| Formula | Symmetry | Theory | Result |
|---|---|---|---|
| AuBa$_{2}$F$_{3}$MnTe$_{2}$ | P-3m1, #164 | r2SCAN+rVV10 | calculated VBM–CBM gap 0.27 eV |
| Al$_{2}$GeO$_{5}$ (001) surface | C2/c, #15 | r2SCAN | surface formation energy 1.68 J m⁻² |